Computed values

RPBE + harmonic transition-state theory on rescaled r2SCAN geometries and vibrations predicts that diffusion of interstitial carbon in AlTiN2 (I41/amd, #141) (C on the N site with that atom kicked out in the ground state, along the fastest diffusion direction, in the (001) plane) (remark: not checked against measurements; most of the impurity would be trapped at vacancies, so a measured diffusivity would be lower) has a common logarithm of the diffusion constant in m² s⁻¹ at 100 °C of -31.5, a common logarithm of the diffusion constant in m² s⁻¹ at 400 °C of -20.5, a common logarithm of the diffusion constant in m² s⁻¹ at 800 °C of -15.4, a diffusion Ea (local Arrhenius slope, 400 °C) of 1.83 eV and a base-10 logarithm of the Arrhenius prefactor for diffusion in m²/s at 400 °C of -6.8.

RPBE + harmonic transition-state theory on rescaled r2SCAN geometries and vibrations gives B migration by the interstitial mechanism in TaN (P-62m) (at rest B takes a site of N and pushes that atom out, in the fastest direction, along [001]) (remark: not checked against measurements; one saddle of the network is mostly a move of host atoms, with an assumed prefactor; most of the impurity would be trapped at vacancies, so a measured diffusivity would be lower) a common logarithm of the diffusion constant in m² s⁻¹ at 100 °C of -47.7, a common logarithm of the diffusion constant in m² s⁻¹ at 400 °C of -29.2, a common logarithm of the diffusion constant in m² s⁻¹ at 800 °C of -20.7, a diffusion Ea (local Arrhenius slope, 400 °C) of 3.07 eV and a base-10 logarithm of the Arrhenius prefactor for diffusion in m²/s at 400 °C of -6.2.

RPBE + harmonic transition-state theory on rescaled r2SCAN geometries and vibrations gives diffusion of interstitial sulfur in titanium disilicide (Cmcm, #63) (path through substitutional S formed by Si kick-out, along the minimum-D direction [010]) (remark: not checked against measurements; an unconverged hop may be higher; most of the impurity would be trapped at vacancies, so a measured diffusivity would be lower) a common logarithm of the diffusion constant in m² s⁻¹ at 100 °C of -22.7, a common logarithm of the diffusion constant in m² s⁻¹ at 400 °C of -15.6, a common logarithm of the diffusion constant in m² s⁻¹ at 800 °C of -12.2, a diffusion Ea (local Arrhenius slope, 400 °C) of 1.19 eV and a base-10 logarithm of the Arrhenius prefactor for diffusion in m²/s at 400 °C of -6.7.

r2SCAN + harmonic transition-state theory predicts that diffusion of interstitial sulfur in tungsten monocarbide (P-6m2, #187) (ground state S_C with the C atom pushed out, slow axis [001]) (remark: not checked against measurements; the small cell strains the saddle, raising its energy; a lower path may have been missed; most of the impurity would be trapped at vacancies, so a measured diffusivity would be lower) has a common logarithm of the diffusion constant in m² s⁻¹ at 100 °C of -76.0, a common logarithm of the diffusion constant in m² s⁻¹ at 400 °C of -45.3, a common logarithm of the diffusion constant in m² s⁻¹ at 800 °C of -31.1, a diffusion Ea (local Arrhenius slope, 400 °C) of 5.10 eV and a base-10 logarithm of the Arrhenius prefactor for diffusion in m²/s at 400 °C of -7.2.